Calculated properties

| crystal | symmetry | system | theory | remark | substitution energy E_sub [eV] |
|---|---|---|---|---|---|
| GeSi2N4 | Pm | In substituting for Ge (site 1 of 2), 1 in 4 | LDA | doubtful: it includes the strain energy of another functional's geometry | 3.24 |